r²SCAN gives Zr2PdNiZn2In2 [P-4m2, No. 115] a lattice parameter a of 4.576 Å, a unit-cell edge length c of 6.533 Å, a density ρ of 8.594 g cm⁻³ and an average nearest-neighbor distance of 2.792 Å.
PBEsol gives Na2LiN9 [C2/m] a lattice parameter a of 5.992 Å, a lattice constant b of 10.63 Å, a unit-cell edge length c of 5.133 Å, a density ρ of 1.899 g cm⁻³, an average nearest-neighbor distance of 1.482 Å and a ∠(a, c) of the conventional cell of 106.9 degrees.